First-principles data

hybrid DFT (HSE06) gives a hafnium-on-lanthanum substitution neighboring a zirconium-on-lanthanum substitution in A-La2O3 (charge +1, spin 1/2, about Cs symmetry, nucleus: La with 7 O at 2.39 to 2.83 Å, 5.09 Å from the atom with the most spin) (remark: this charge is never the stable one; the isotropic part lacks core polarization) a ¹³⁹La Fermi contact hyperfine coupling of -10.6 MHz and an anisotropic HF constant b of ¹³⁹La (defined by A∥ = a + 2b) of 2.27 MHz.